Task: estimate the PBEsol result for randomly placed Re atoms on Ta sites in Ta (Im-3m) (3.0 per 100 lattice sites).
Answer: typical dNN(Re–Re) 4.68 Å, typical dNN(Re→Ta) 2.76 Å and typical dNN(Ta–Ta) 2.82 Å